Calculated properties

| Crystal | Symmetry | Case | Theory | Remark | Result |
|---|---|---|---|---|---|
| amorphous InGaZnO4 (cooled at 3 K/ps) | - | O atom (bonded to 2 In and 1 Ga; to 1 In, 1 Ga and 1 Zn without the defect; 2.98 Å from the defect) at an O vacancy holding one H (charge +1; as H on metal; the missing O was bonded to 2 In and 1 Zn; nearest metals Zn at 2.1 Å, In at 2.1 Å, In at 2.1 Å, Ga at 3.0 Å and Zn at 3.5 Å) | LAK on r²SCAN geometries | such values missed their lab check; a learned potential made the glass | quadrupole coupling C_Q of ¹⁷O 5.07 MHz |
| (111)-oriented CoSi<sub>2</sub> with a bare surface ending in the atomic planes Si, Co, Si | - | surface Co atom (bonded to 7 Si, and to Zr of the adsorbate; 0.6 Å below the adsorbate-free surface's top heavy atom; one of 3 alike) beside intact adsorbed Zr(NEtMe)4, at a coverage of 0.91/nm² | PBEsol ΔSCF on r²SCAN+rVV10 geometries | its lab check passed, but had no case like this; its calibration, in a metal, may not carry over | core-level Co 2p3/2 binding energy (from the Fermi level, calibrated to one measured line) 778.44 eV |
| the reaction AlH(CH3)2* → Al(CH3)2* + H* on Al/Ni-terminated NiAl(110) precovered with 8.5 CO per nm² | - | 0.94 nm² cell | harmonic transition-state theory on r²SCAN+rVV10//rev-vdW-DF2 | the same calculation in rev-vdW-DF2 missed its lab check on clean surfaces' barriers; any barrier to entering the layer is left out | log10 of the reaction probability per collision from the gas (300 °C, if the layer doesn't block it) -0.3 |
| perovskite SrHfO3 with 1 Ca for Hf and 1 O vacancy in 8 formula units | - | lowest arrangement found, stress-free, space group P1, pseudocubic axes a ≤ b ≤ c, single domain at 0 K and fixed strain | LDA | the same calculation in r2SCAN+rVV10 missed its lab check; the cell is polar, so this may be a frozen ferroelectric's response | lowest principal static permittivity 24.3; middle principal static permittivity 28.1; highest principal static permittivity 38.0 |
| the aqueous cleavage of the Si-N bond of Si(CH3)(NH2)2-NHSiH3 (a cluster model of SiCN) by HF with H3O⁺ | - | 3 further explicit waters, etchant at 1 mol/L, its parts already together, associative path | ωB97M-V/SMD//B3LYP-D4 | this method missed its lab check | electronic energy of the third intermediate relative to the separated reactants (adduct) -167.1 kJ/mol; electronic energy of the product complex relative to the separated reactants -230.3 kJ/mol |
| association complex formed by MoO2I2 and AlCl3 in the gas phase before they exchange ligands to yield MoO2ClI and AlCl2I | - | total electron spin 0 | ωB97X-D3(BJ) | - | Al-I distance (bond that the reaction forms) 4.42 Å; Al-I Mayer bond order (bond that the reaction forms) 0.00 |
| non-crystalline In–Ga–Zn oxide with [In]:[Ga]:[Zn] = 2:1:3 | - | O atom (bonded to 1 In, 1 Ga and 2 Zn; 2.79 Å from the defect) at an O vacancy holding two H (charge 0; as two H on metals; the missing O was bonded to 1 In, 1 Ga and 2 Zn; nearest metals Ga at 1.9 Å, Zn at 2.1 Å, Zn at 2.1 Å, In at 2.4 Å and Zn at 3.3 Å) | r2SCAN | not checked against measurements; a learned potential made the glass; with the core hole its sign may differ | initial-state O 1s binding-energy shift (relative to its element's mean in the defect-free film) 0.64 eV; initial-state O 1s binding-energy shift (relative to the same atom without the defect) 0.16 eV |
| α-AlF<sub>3</sub>(01-12) carrying one AlF<sub>3</sub> adspecies | - | ligand transfer F* + BCl3 → Cl* + BFCl2, which hands Cl to the added Al atom (originally bonded to 5 F; already with 2 Cl in place of as many F), surface unit cell of 1.92 nm² | rev-vdW-DF2//r²SCAN+rVV10 | not checked against measurements; a state may be metastable | reaction energy (from the separated reactants to the separated products, in the surface's lowest form found) -0.16 eV |
| tetragonal ZrSiO<sub>4</sub> | #141 | missing oxygen atom, most favourable atomic arrangement for each defect charge | HSE06 | not checked against measurements | lowest principal value of the elastic dipole (positive if it expands the crystal) (charge 0) -7.8 eV; middle principal value of the elastic dipole (positive if it expands the crystal) (charge 0) -3.6 eV; highest principal value of the elastic dipole (positive if it expands the crystal) (charge 0) -3.0 eV |
| Zn/Ti co-substituted wurtzite AlN with cation-site fractions of 4.17% Zn and 4.17% Ti | - | stress-free, one Al<sub>44</sub>Zn<sub>2</sub>Ti<sub>2</sub>N<sub>48</sub> SQS, homogeneous ferroelectric reversal along the path through the layered-hexagonal nonpolar reference | LDA | not checked against measurements | switching barrier 172.4 meV per formula unit; energy of the reversed state relative to the start, with the dopants left in place 1.8 meV per formula unit; spontaneous polarization (half the charge switched along c) 134.4 μC/cm² |
| MoSi<sub>2</sub>(110) surface step SiHCl(a) → SiH(a) + Cl(a) (tetragonal phase, Mo/Si-terminated) | - | - | r²SCAN+rVV10//rev-vdW-DF2 | not checked against measurements | reaction energy (each species adsorbed separately) -0.28 eV |
| bare, unpassivated (-111) surface of the monoclinic polymorph of ZrO<sub>2</sub> | - | Si atom (in F3Si; bonded to 3 F, and to O of the surface) of reacted SiF4 (split into F3Si (on O and Zr) and F (on Zr)), at a coverage of 0.75/nm² | HSE06 ΔSCF on r²SCAN+rVV10 geometries | its lab check passed, but had no case like this; other products may be lower | core-level Si 2p3/2 binding energy (from the vacuum level of the adsorbate-free surface, calibrated to one measured line) 109.59 eV |
| (Zn, Ti) co-doped layered hexagonal AlN with 16.7% Zn and 16.7% Ti on the cation sites, layers held flat | - | relaxed lattice parameters and positions (zero stress), one Al<sub>32</sub>Zn<sub>8</sub>Ti<sub>8</sub>N<sub>48</sub> SQS, no configurational averaging | HSE06 on r²SCAN+rVV10 geometries | not checked against measurements | energy relative to the wurtzite phase 153.7 meV per formula unit |
| non-crystalline In–Ga–Zn oxide with [In]:[Ga]:[Zn] = 1:1:4 | - | Zn atom (with a share of the trapped electrons; neighbours O at 1.97, 2.02 and 2.14 Å; nearest metal Zn at 2.55 Å; 1.67 Å from the defect) at an O vacancy (charge 0; the missing O was bonded to 4 Zn; nearest metals Zn at 1.7 Å, Zn at 1.9 Å, Zn at 1.9 Å, Zn at 3.0 Å and In at 3.4 Å) | r2SCAN | not checked against measurements; a learned potential made the glass; with the core hole its sign may differ | initial-state Zn 1s binding-energy shift (relative to its element's mean in the defect-free film) 0.74 eV; initial-state Zn 1s binding-energy shift (relative to the same atom without the defect) 0.62 eV |
| the reaction cyclo[CCH(O)CH2CH2CCHCH2CH2]* → cyclo[CCH(O)CH2CH2CCHCH2CH]* + H* on Rh(111) | - | - | RPBE//rev-vdW-DF2 | - | activation barrier from the adsorbed reactant 0.34 eV |
| reduced-density amorphous SiO<sub>2</sub> | - | one HF molecule | transition-state theory on r²SCAN+rVV10 | not checked against measurements; the glass is a bond-switching model; uncertain by an order of magnitude or more; a real film may be far more permeable; in some cells one of the path's saddles is unconfirmed, so the barrier may be too low, or a lower path may be missing | log10 of the permeability in mol/(m s Pa) (dilute gas, 200 °C, median over 5 cells) -12.0; log10 of the permeability in mol/(m s Pa) (dilute gas, 400 °C, median over 5 cells) -12.5; log10 of the permeability in mol/(m s Pa) (dilute gas, 900 °C, median over 5 cells) -12.9 |
| a Ge vacancy near the interface of pseudomorphic Si0.75Ge0.25 on Si(001) | - | 2.1 Å into the Si0.75Ge0.25 from interface 1, at a site bonded to 4 Si | HSE06 | one site in one model; a nearby site is lower; a lower state of another sort isn't counted; this method missed its lab check | transition level above valence band of Si0.75Ge0.25 (0/-1) 0.50 eV; transition level below conduction band of Si0.75Ge0.25 (0/-1) 0.42 eV; transition level above valence band of Si (0/-1) 0.76 eV; transition level below conduction band of Si (0/-1) 0.37 eV; transition level above valence band of Si0.75Ge0.25 (-1/-2) 0.52 eV; transition level below conduction band of Si0.75Ge0.25 (-1/-2) 0.39 eV |
| wurtzite ZnO | - | molybdenum atom occupying a zinc lattice site | r²SCAN with HSE06 band edges | an unsure finite-size correction | zero phonon line (hole capture at charge +2) 1.31 eV; relaxation energy (hole capture at charge +2) 1.10 eV; mean phonon energy (hole capture at charge +2) 65 meV; classical barrier to nonradiative capture (hole capture at charge +2) 0.01 eV |
| CoSi | P213 | free-standing 0.75 nm diameter [111] nanowire, 32 atoms per repeat, as Co16Si16, 300 K, current along the wire | PBEsol on rescaled r²SCAN geometries | not checked against measurements; partly reconstructed from the ideal cut; a lower magnetic state may have been missed | ballistic conductance 1.37 G₀; ballistic conductance per cross-sectional area 0.240 ×10¹⁵ S/m²; ratio to the bulk's ballistic conductance per area 3.07; ratio to the bulk's conductivity (at the same constant relaxation time) 1.49; share of the ballistic conductance in the majority spin channel 44 % |
| cubic Si | #227 | positive (interstitial-type) Frank partial with an O interstitial, Burgers vector 1/3⟨111⟩, line along ⟨110⟩, fault plane (111), core structure: 5/7 ring, with every atom fourfold, one defect per 15.4 Å of line | dielectric-dependent r²SCAN hybrid on r²SCAN geometries | the same calculation in r2SCAN missed its lab check | binding energy to the dislocation (positive if they attract, charge 0) 1.42 eV |
| gas-phase dissociative electron attachment e⁻ + WF5(NEt2) → WF4(NEt2) + F⁻ | - | - | r²SCAN-D4//ωB97X-D3(BJ) | not checked against measurements | thermochemical threshold energy at 0 K 1.55 eV |
| pristine Ru(0001) | - | reaction C2H5S* + H2 → EtSH + H* at a full inhibitor layer of ethanethiol (bound by EtSH → C2H5S* + ½ H2; 6.3 per nm²), 1.57 nm² surface unit cell | RPBE//r²SCAN+rVV10 | r2SCAN+rVV10 missed its lab check on layers' densities and losses | reaction energy (from the separated reactants to the adsorbed products) 0.60 eV; reaction energy (from the separated reactants to the separated products) -0.60 eV; desorption energy of the gaseous product -1.20 eV |
| anatase TiO2 with 2 In for Ti and 1 O vacancy in 8 formula units | - | lowest arrangement found, stress-free, space group P1, the ideal anatase cell's axes a ≤ b | LDA | not checked against measurements; the anatase cell is probably only metastable; the anatase cell is partly reconstructed; an anion lies between two sites, so this means little; includes local shifts around the defects | mean polar displacement of Ti along a 0.044 Å; mean polar displacement of Ti along b 0.001 Å; mean polar displacement of Ti along c 0.050 Å; ionic polarization from formal charges 6.2 μC/cm² |
| amorphous In-Ga-Zn oxide (In:Ga:Zn = 1:1:2) | - | In atom (bonded to 6 O at 2.13 to 2.40 Å), defect-free, quenched sample 2 | LAK on r²SCAN geometries | such values missed their lab check, which had only other elements; a learned potential made the glass; the sign means little, as η is near 1 | quadrupole coupling C_Q of ¹¹⁵In 189 MHz |
| COS(ads) on clean Cu(111) | - | not dissociated, surface concentration 1.14E14 cm-2 | rev-vdW-DF2 | the same calculation in r2SCAN+rVV10 missed its lab check; at best metastable, as a reacted form is lower in r2SCAN+rVV10 | adsorption energy (negative if bound) -0.28 eV |
| H-covered Si0.25Ge0.75(001)-2×1 | - | reaction H* + H* → H2(g) (recombinative desorption) at neighbouring atoms of two dimers in one row (Si-H and Si-H), 2.51 nm² cell | rev-vdW-DF2//r²SCAN+rVV10 | r2SCAN+rVV10 missed its lab check on barriers; one random arrangement of the alloy | activation barrier 2.09 eV; reverse barrier (from the adsorbed products) -0.06 eV; overall barrier (largest rise from any state to a later one, desorption included) 2.22 eV |
| stepped (0001) surface of 4H-SiC (bilayer step height), all other surface sites capped by H | - | reaction BH3(g) → BH2* + H* (dissociative adsorption; BH2 goes to the C atom and H to the Si atom) at an atom of a step's edge and a top atom bonded to it (bare C and bare Si), surface cell area 2.62 nm² | RPBE//r²SCAN+rVV10 | not checked against measurements; the adsorbed state is at another site | adsorption energy before reaction (negative if bound) -0.77 eV |
| gas-phase dissociative electron attachment e⁻ + SnH2Et2 → SnH2Et + C2H5⁻ | - | - | B2GP-PLYP-D3(BJ)//ωB97X-D3(BJ) | not checked against measurements | thermochemical threshold energy at 0 K 3.05 eV |
| non-crystalline In–Ga–Zn oxide with [In]:[Ga]:[Zn] = 1:3:2 | - | random atom, in the absence of defects | HSE06 ΔSCF on r²SCAN geometries | not checked against measurements; a learned potential made the glass | core-level In 3d binding-energy shift (relative to its element's mean in the defect-free film, highest of 12 sites) 0.17 eV; scatter (1σ) of the core-level In 3d binding-energy shift (over 12 sites) 0.23 eV; core-level In 3d binding-energy shift (relative to its element's mean in the defect-free film, mean over the 6 sites where it's bonded to 5 O) -0.13 eV; core-level In 3d binding-energy shift (relative to its element's mean in the defect-free film, mean over the 5 sites where it's bonded to 6 O) -0.29 eV; core-level O 1s binding-energy shift (relative to its element's mean in the defect-free film, mean over 48 sites) 0.00 eV; core-level O 1s binding-energy shift (relative to its element's mean in the defect-free film, lowest of 48 sites) -0.88 eV |
| gaseous In(PH3)⁻ | - | triplet, anion of: (phosphine)indium | r²SCAN-D4//ωB97X-D3(BJ) | the singlet is spin-contaminated, so the true gap is probably about twice this | electronic energy of the singlet relative to the triplet 0.11 eV |
| beta-Si<sub>3</sub>N<sub>4</sub> | - | complex of a phosphorus atom occupying a silicon lattice site and a carbon atom occupying a silicon lattice site, charge 0, spin 1/2, about C1 symmetry, nucleus: Si with 4 N at 1.72 to 1.76 Å, 2.73 Å from the atom with the most spin | r²SCAN on HSE06 geometries | - | net spin on the atom (in its Voronoi cell) 0.015 electrons |
| Fe2 cluster adsorbed on graphene | - | most stable cluster geometry obtained, surface reaction not included | rev-vdW-DF2 | the same calculation in r2SCAN+rVV10 missed its lab check | binding energy per atom against isolated adatoms (positive if bound) 0.86 eV; energy to detach one atom as an isolated adatom 1.72 eV; energy per atom relative to the bulk metal 3.31 eV; binding energy per atom against free atoms (positive if bound) 1.73 eV |